| crystal | theory | remark | result |
|---|---|---|---|
| single adsorbed Ru atom on Ru(0001) surface-alloyed with Mn to 25% of the top layer | PBEsol | the added element's arrangement is assumed | distance to the nearest Ru atom (at its lowest site) 2.35 Å; height above the clean surface's outermost atom (at its lowest site) 1.66 Å; Bader charge (at its lowest site) -0.08 e; magnitude of its Hirshfeld spin moment (at its lowest site) 0.29 μB |
| single Mo adatom on clean RuAl(110) | rev-vdW-DF2 | - | distance to the nearest Ru atom (at the easiest hop's saddle) 2.20 Å; height above the clean surface's outermost atom (at the easiest hop's saddle) 1.71 Å; Bader charge (at the easiest hop's saddle) -0.21 e; magnitude of its Hirshfeld spin moment (at the easiest hop's saddle) 0.00 μB |